r2SCAN predicts that Sc2Te2S (R-3m) has a modulus of elasticity in shear of 18 GPa and a Young's modulus of 44 GPa.
r2SCAN predicts that Sn5As6 (P-3m1) has a modulus of elasticity in shear of 17 GPa and a Young's modulus of 44 GPa.